DFT-HSE06 run on K2IrCl2Br4 (C2/m) (remark: doubtful) finished: theoretical band gap = 0.84 eV
BLYP run on Y2TeS (R3m), (11-20) slab, 9.9 Å thin film finished: theoretical band gap = 0.00 eV
HSEsol+SOC run on Cs2PdTe2 (Immm), (010) slab, 16.4 Å thin film finished: theoretical band gap = 0.92 eV
DFT-PBEsol run on TiPd5Cu2 (I4/mmm), (100) surface, 3.9 Å film finished: theoretical band gap = 0.00 eV
DFT-HSE06 run on Cd4ZnSSe4 (R3m) finished: theoretical band gap = 1.56 eV
DFT-HSE06 run on Hf2Nb3TiC6 (C2/m), (110) slab, 9.0 Å thin film finished: theoretical band gap = 0.00 eV
DFT-PBEsol run on Ti2VSi6 (C222) finished: theoretical band gap = 0.00 eV
DFT (LDA) run on Cs2PtF6 (P-3m1), (11-20) slab, 6.2 Å thin film finished: theoretical band gap = 2.47 eV